According to DFT-LDA, Mn4CoPtNi4 in P4/m (remark: not the ground state; doubtful) has a lowest zone-center optical phonon frequency (negative if imaginary) of 136.0 cm⁻¹. At the EAM (force field) level, Cu2Ag7 in P-31m shows a V/N of 16.0 A^3/atom.